{"formula": "Bi2Se3", "sg": "No. 58", "xc": "r2SCAN meta-GGA", "total magnetic moment per atom [Bohr magnetons per atom]": 0.0}
{"formula": "TiP", "sg": "Fm-3m", "xc": "DFT (PBEsol)", "formation enthalpy [eV per atom]": -1.2, "observed": "TiP (P63/mmc): formation enthalpy = -282.8 kJ/mol (298 K)"}
{"formula": "Bi2O2ICl", "sg": "No. 99", "xc": "r2SCAN+D4", "formation enthalpy [eV per atom]": -1.3}
{"formula": "Be3PtIr3Tc", "sg": "No. 139", "xc": "r2SCAN meta-GGA", "maximum local magnetic moment [μB]": 0.76, "μ_0M_s [T]": 0.00, "absolute spin polarisation at the Fermi level [%]": 0.0, "energy of the lowest non-ferromagnetic order relative to the ferromagnetic state [meV per magnetic atom]": -14}
{"formula": "Bi2ScO4Br", "sg": "P4/mmm", "xc": "HSE06 hybrid DFT", "computed band gap [eV]": 2.6}
{"formula": "NiScAs", "sg": "No. 189", "xc": "HSE06 hybrid DFT", "computed band gap [eV]": 0.0}
{"formula": "GaPtSr2Ge2", "sg": "No. 156", "xc": "r2SCAN+rVV10", "formation enthalpy [eV per atom]": -0.8}
{"formula": "TaBi2LaO7", "sg": "No. 74", "xc": "r2SCAN meta-GGA", "ε∞ (r2SCAN)": 5.83}
{"formula": "SrCu4P2", "sg": "R-3m", "xc": "r2SCAN meta-GGA", "r.m.s. velocity on the Fermi surface [10⁵ m/s]": 4.68, "intermediate-to-minimum plasma frequency ratio": 1.2}
{"formula": "WS3", "sg": "No. 11", "xc": "r2SCAN+rVV10", "formation enthalpy [eV per atom]": -0.4}
{"formula": "Al5RhTh3", "sg": "No. 189", "xc": "r2SCAN meta-GGA", "total magnetic moment per atom [Bohr magnetons per atom]": 0.0}
{"formula": "ScThS3", "sg": "Cmcm", "xc": "r2SCAN+rVV10", "flat-surface solar absorptance [%]": 70, "−Re(ε)/Im(ε) at a wavelength of 633 nm": 0.00, "power reflection coefficient at 633 nm [%]": 13}
{"formula": "AuNaF4", "sg": "No. 140", "case": "gap: HSE06, wavelength: 589, thickness: 500", "xc": "r2SCAN with independent particles and HSE06's gap, at 589 nm", "n at 589 nm (for ħω < direct Eg)": 1.65, "birefringence at 589 nm (if below the direct band gap)": 0.118}
{"formula": "Ag3IrC6N6", "sg": "No. 1", "case": "NM calculation", "xc": "r2SCAN meta-GGA", "ρ_calc [g cm⁻³]": 3.34, "atomization energy per atom [eV per atom]": 5.29}
{"formula": "Cu2CoRhO4", "sg": "R-3m", "xc": "DD-r2SCANH with spin-orbit coupling", "minimum direct energy gap less the fundamental gap with the dielectric-dependent hybrid DD-r²SCANH [eV]": 0.49}
{"formula": "SnHfBa2O6", "sg": "No. 139", "xc": "HSE06 hybrid DFT", "computed band gap [eV]": 5.6}
{"formula": "ScNaS2", "sg": "No. 194", "case": "carriers: holes", "xc": "PBEsol, with HSE06's band energies", "relative contribution of acoustic modes to the resistivity of holes, to the nearest 5% [%]": 0.0, "hole density-of-states effective mass (HSE06 bands) [mₑ]": 0.93}
{"formula": "BaRb4As2Se", "sg": "No. 140", "xc": "r2SCAN+rVV10", "ρ_calc [g cm⁻³]": 4.15, "atomization energy per atom [eV per atom]": 2.72}
{"formula": "TaNi4", "sg": "I4/m", "xc": "DFT (PBE)", "total magnetic moment per atom [Bohr magnetons per atom]": 0.0}
{"formula": "NbRbCl6", "sg": "No. 148", "case": "temperature: 300", "xc": "PET-OMAD, anharmonic (SCPH) (on a structure that the potential relaxed and DFT didn't)", "static frequency of the softest supercell mode at room temperature from SCPH with an MLIP [cm-1]": 14, "static frequency of the softest cell-doubling mode at room temperature (SCPH, machine-learned potential) [cm-1]": 16, "SCPH anharmonicity score at room temperature computed with a machine-learned interatomic potential": 0.38, "vibrational contribution to the free energy at room temperature by SCPH with a machine-learned force field (MLFF) [meV per atom]": -48.7, "dynamical stabilization temperature (SCPH, machine-learned potential) [K]": 0.0}
{"formula": "Pt4Ba3Sb2", "sg": "No. 189", "xc": "r2SCAN+rVV10", "width of the transparency window above the lowest plasmon [eV]": 0.00, "spectral width of the hyperbolic region [eV]": 0.00, "CIELAB chroma C*ab": 5, "lightness index L*": 74, "colour coordinate a*": -4, "b*": 4}
{"formula": "TaZrCAs", "sg": "No. 164", "xc": "r2SCAN meta-GGA", "computed band gap [eV]": 0.0}
{"formula": "InMg5", "sg": "No. 155", "xc": "r2SCAN meta-GGA", "atomic volume [Å^3/atom]": 22}
{"formula": "CsHBr2", "sg": "R-3m", "xc": "r2SCAN meta-GGA", "ρ_calc [g cm⁻³]": 3.50, "energy relative to competing phases [meV per atom]": 55, "atomization energy per atom [eV per atom]": 2.56}